Computed values

r2SCAN meta-GGA predicts that the (001) surface of W2CoGa in P4/nmm has a surface energy of 1.29 J/m².

r2SCAN meta-GGA gives the (20-21) surface of Pt2Fe3La in P6/mmm a surface energy of 1.52 J/m².